Simulation summary

AlMoNb2 (space group Ama2, #40), constrained to the W2MoAl lattice; DFT-PBEsol (remark: doubtful); electron-phonon coupling constant λ 1.146; electrons' mean free path at 300 K 1.422 nm
HfZn2O4 (space group C2/m, #12), (010) biaxial strain, ε = -0.5%; DFT (r2SCAN); energy relative to the unstrained cell 0.462 meV/atom; mean in-plane stress, positive in tension -1.163 GPa
Hf3GeSn2 (space group P3m1, #156); LAK (remark: doubtful: it includes the strain energy of another functional's geometry); energy of formation 0.20 eV per atom
tetragonal scheelite VBiO4; DFT-PBEsol; bulk modulus 138 GPa [observed: VBiO4 (C2/c): bulk modulus = 150 GPa]
TiSrGe (space group P4/nmm, #129); DFT-PBEsol (remark: doubtful); net moment 0.04 μB per atom
HgBaF4 (space group P4/mmm, #123); BLYP; hole mass (harmonic mean over directions) 2.165 m_e; elastic constant C11 116.2 GPa; elastic constant C12 67.49 GPa; elastic constant C13 60.89 GPa; elastic constant C33 129.6 GPa
CdHg2Zn2Se5 (space group R3m), +1.2% biaxial strain in the (0001) plane; PET-OMAD-S (machine-learned potential); volume 26.4 Å³ per atom
ordered ZnSe0.25Te0.75 (space group Amm2, #38); PET-OMAD-S (machine-learned potential); volume 26.6 Å³ per atom
full-Heusler AlFe2Ta, (110) in-plane biaxial strain of +2.4%, no out-of-plane cell relaxation; mBEEF; energy relative to the unstrained cell 24.00 meV/atom; mean in-plane stress, positive in tension 12.49 GPa
CdAc2O4 (space group I4/mmm); DFT (r2SCAN) (remark: doubtful); density 8.911 g/cm³
CBrN (space group Pmmn, #59), at p = 4 GPa; mTASK; computed band gap 6.24 eV
TiSi4C5 (space group R3m); DFT (LDA); mean electron mass 1.03 electron masses